Simulation summary

| Crystal | Symmetry | Method | Volume [Å³/atom] |
|---|---|---|---|
| Cd4TeS3 | P-43m | r2SCAN+rVV10 | 27 |